1. Fe2Pt3Ni3 (P-4m2): DFT (PBEsol) density of states N(E) averaged over approximately E_F ± 0.2 eV 0.814 states/eV per atom, electron spin polarization in an energy window around E_F -55.77 %, largest atomic spin magnetic moment 3.191 μB
2. Ta4Nb4As3P5 (Pm): PET-MAD-S 1.6 (machine-learned potential) bulk modulus 167 GPa
3. trigonal ZnSiN₂ (zinc silicon nitride) (P3m1): DFT (PBE) (remark: without LO-TO splitting) ω_max(Γ) 988 cm-1
4. ZrSeTe, sheet: hybrid DFT (HSE06) (remark: doubtful) electron affinity 5.15 eV
5. monoclinic K₃CoNi₂F₉ (C2/m): PBE+U largest atomic spin magnetic moment 2.800 μB
6. trigonal BaAg₂O₂ (P3̄m1): DFT (PBEsol) calculated density 7.572 g/cm3, mean NN distance 2.496 angstrom, a-axis lattice constant 3.906 angstrom, unit-cell edge length c 6.391 angstrom, average O-site bond length (4 nearest neighbors) 2.459 angstrom
7. tetragonal Ni₂BiBr (P4̄m2): PET-OMat-S (machine-learned potential) bulk modulus 53 GPa
8. tetragonal Fe₉PtNi₂ (P4/mmm), at 5 GPa: MACE-MPA-0 (machine-learned potential) (remark: doubtful: it relaxed to a cell whose proportions differ from the given one's by over 8%) volume per atom 11.9 Å^3/atom